DFT results

Calculations on In_Hf in HfSiO4 (hafnium silicate) (space group I41/amd, no. 141) (1 in 6) with MACE-MPA-0 (machine-learned potential) yield a substitution energy E_sub of 7.95 eV.
With DFT (PBEsol), we obtain for ordered Sn0.5Ge0.5AlO3 (space group R3, no. 146) a conduction-band effective mass of 0.70 m_0.